DFT results

Calculations on a V(In)-W(In) pair in IGZO (space group P2/m, no. 10) (no cation disorder, lowest-energy defect geometry at each charge) with DD-r²SCAN (remark: the supercell may bias an open shell's anisotropy; not checked against measurements) yield a biaxial strain coefficient of the formation energy ((001) plane, tensile strain positive) in charge state -1, Fermi energy at the valence-band maximum of 99 meV/% and a formation energy change per unit tensile strain under [100] uniaxial stress, q = -1, E_F at the valence band maximum of 24 meV/%. With DFT (r2SCAN), we obtain for F on O's site next to N on O's site in θ-Al2O3 (space group C2/m) (in its lowest form at each charge) (remark: the supercell may bias an open shell's anisotropy; not checked against measurements) a biaxial strain coefficient of the formation energy ((001) plane, tensile strain positive) in charge state +1, Fermi energy at the valence-band maximum of -111 meV/% and a formation energy change per unit tensile strain under [100] uniaxial stress, q = +1, E_F at the valence band maximum of -18 meV/%. With hybrid DFT (HSE06), we obtain for a H(i)-W(Hf) pair in HZO (space group Pc, no. 7) (ordered alloy, ground-state structure in each charge state) (remark: the supercell may bias an open shell's anisotropy; not checked against measurements) a biaxial strain coefficient of the formation energy ((001) plane, tensile strain positive) in charge state +1, Fermi energy at the valence-band maximum of 23 meV/% and a formation energy change per unit tensile strain under [100] uniaxial stress, q = +1, E_F at the valence band maximum of -10 meV/%. With hybrid DFT (HSE06), we obtain for Hg on Ga's site in beta-Ga2O3 (space group C2/m) (in its lowest form at each charge) (remark: the supercell may bias an open shell's anisotropy; not checked against measurements) a biaxial strain coefficient of the formation energy ((001) plane, tensile strain positive) in charge state +1, Fermi energy at the valence-band maximum of -152 meV/% and a formation energy change per unit tensile strain under [100] uniaxial stress, q = +1, E_F at the valence band maximum of -19 meV/%. Calculations on C on O's site in alpha-quartz SiO2 (space group P3221) (in its lowest form at each charge) with hybrid DFT (HSE06) (remark: the supercell may bias an open shell's anisotropy; not checked against measurements) yield a strain derivative of the formation energy in charge state 0 under tensile biaxial strain in the (001) plane of -47 meV/%, a rate of change of the formation energy with uniaxial-stress tensile strain along [100], q = 0, lowest value over orientations of -50 meV/% and a maximum ∂E_form/∂ε over orientations, uniaxial tension along [100] with lateral relaxation, charge state 0 of -7 meV/%. Calculations on a Tc(In) center in bixbyite indium(III) oxide (space group Ia-3, no. 206) (most stable configuration of each charge state) with DFT (r2SCAN) (remark: the supercell may bias an open shell's anisotropy; not checked against measurements) yield a minimum dE_f/dε over defect orientations for biaxial tensile strain in the (001) plane, q = +2, E_F at the VBM of 27 meV/%, an upper bound over defect orientations of the formation energy change per unit tensile biaxial strain in the (001) plane, charge +2, Fermi level at VBM of 41 meV/%, a dE_f/dε for uniaxial stress ∥ [110] (ε > 0 in tension, q = +2, E_F = E_VBM, min. over orientations) of 7 meV/% and a maximum strain derivative of the defect formation energy over orientations, uniaxial tension along [110], charge state +2, Fermi level at the VBM of 14 meV/%. Calculations on a Mn(La) center in hexagonal lanthana (most stable configuration of each charge state) with DD-r²SCAN (remark: the supercell may bias an open shell's anisotropy; not checked against measurements) yield a strain derivative of the formation energy in charge state 0 under tensile biaxial strain in the (001) plane of -3 meV/%, a rate of change of the formation energy with uniaxial-stress tensile strain along [100], q = 0, lowest value over orientations of -41 meV/% and a maximum ∂E_form/∂ε over orientations, uniaxial tension along [100] with lateral relaxation, charge state 0 of 21 meV/%. With DD-r²SCAN, we obtain for Li on Mg's site next to a vacancy of Mg in MgO (space group Fm-3m) (in its lowest form at each charge) (remark: the pair may not be bound; the supercell may bias an open shell's anisotropy; not checked against measurements) a minimum dE_f/dε over defect orientations for biaxial tensile strain in the (001) plane, q = -2, E_F at the VBM of -91 meV/%, an upper bound over defect orientations of the formation energy change per unit tensile biaxial strain in the (001) plane, charge -2, Fermi level at VBM of -66 meV/%, a dE_f/dε for uniaxial stress ∥ [110] (ε > 0 in tension, q = -2, E_F = E_VBM, min. over orientations) of -47 meV/% and a maximum strain derivative of the defect formation energy over orientations, uniaxial tension along [110], charge state -2, Fermi level at the VBM of -17 meV/%. Calculations on a V(O)-F(O) pair in o-hafnia (space group Pca2_1, no. 29) (most stable configuration of each charge state) with DFT (r2SCAN) (remark: the supercell may bias an open shell's anisotropy; not checked against measurements) yield a strain derivative of the formation energy in charge state 0 under tensile biaxial strain in the (001) plane of 11 meV/% and a dE_f/dε (uniaxial stress ∥ [100], tensile ε > 0, q = 0) of 12 meV/%. With DD-r²SCAN, we obtain for a vacancy of Si in β-Si3N4 (space group P63/m) (in its lowest form at each charge) (remark: the supercell may bias an open shell's anisotropy; not checked against measurements) a strain derivative of the formation energy in charge state 0 under tensile biaxial strain in the (001) plane of 83 meV/%, a rate of change of the formation energy with uniaxial-stress tensile strain along [100], q = 0, lowest value over orientations of -25 meV/% and a maximum ∂E_form/∂ε over orientations, uniaxial tension along [100] with lateral relaxation, charge state 0 of 116 meV/%. Calculations on Ni on Ge's site in rutile GeO2 (space group P42/mnm) (in its lowest form at each charge) with DD-r²SCAN (remark: the supercell may bias an open shell's anisotropy; not checked against measurements) yield a biaxial strain coefficient of the formation energy ((001) plane, tensile strain positive) in charge state -1, Fermi energy at the valence-band maximum of -100 meV/% and a formation energy change per unit tensile strain under [100] uniaxial stress, q = -1, E_F at the valence band maximum of -26 meV/%. Calculations on a Cu(Si) center in disilicon dinitride oxide (space group Cmc2_1, no. 36) (most stable configuration of each charge state) with hybrid DFT (HSE06) (remark: the supercell may bias an open shell's anisotropy; not checked against measurements) yield a biaxial strain coefficient of the formation energy ((001) plane, tensile strain positive) in charge state -2, Fermi energy at the valence-band maximum of -228 meV/% and a formation energy change per unit tensile strain under [100] uniaxial stress, q = -2, E_F at the valence band maximum of -114 meV/%. Calculations on a V(Y)-N(O) pair in cubic yttria (space group Ia-3, no. 206) (most stable configuration of each charge state) with DD-r²SCAN (remark: the supercell may bias an open shell's anisotropy; not checked against measurements) yield a (dE_f/dε_∥)_min over orientations, (001) biaxial strain, tension positive, q = 0 of -93 meV/%, an upper bound over defect orientations of the formation energy change per unit tensile biaxial strain in the (001) plane, defect charge 0 of 27 meV/%, a rate of change of the formation energy with uniaxial-stress tensile strain along [110], q = 0, lowest value over orientations of -66 meV/% and a maximum ∂E_form/∂ε over orientations, uniaxial tension along [110] with lateral relaxation, charge state 0 of 88 meV/%. With DFT (r2SCAN), we obtain for Bi on Hf's site in HfSiO4 (space group I41/amd) (in its lowest form at each charge) (remark: the supercell may bias an open shell's anisotropy; not checked against measurements) a strain derivative of the formation energy in charge state 0 under tensile biaxial strain in the (001) plane of -158 meV/% and a dE_f/dε (uniaxial stress ∥ [100], tensile ε > 0, q = 0) of -75 meV/%. With DFT (r2SCAN), we obtain for a vacancy of Ca next to interstitial H in CaF2 (space group Fm-3m) (in its lowest form at each charge) (remark: the supercell may bias an open shell's anisotropy; not checked against measurements) a (dE_f/dε_∥)_min over orientations, (001) biaxial strain, tension positive, q = 0 of -117 meV/%, an upper bound over defect orientations of the formation energy change per unit tensile biaxial strain in the (001) plane, defect charge 0 of 14 meV/%, a rate of change of the formation energy with uniaxial-stress tensile strain along [110], q = 0, lowest value over orientations of -33 meV/% and a maximum ∂E_form/∂ε over orientations, uniaxial tension along [110] with lateral relaxation, charge state 0 of 5 meV/%. With DFT (r2SCAN), we obtain for a Cu(Sn) center in rutile stannic oxide (space group P4_2/mnm, no. 136) (most stable configuration of each charge state) (remark: the supercell may bias an open shell's anisotropy; not checked against measurements) a biaxial strain coefficient of the formation energy ((001) plane, tensile strain positive) in charge state -1, Fermi energy at the valence-band maximum of 46 meV/% and a formation energy change per unit tensile strain under [100] uniaxial stress, q = -1, E_F at the valence band maximum of 9 meV/%.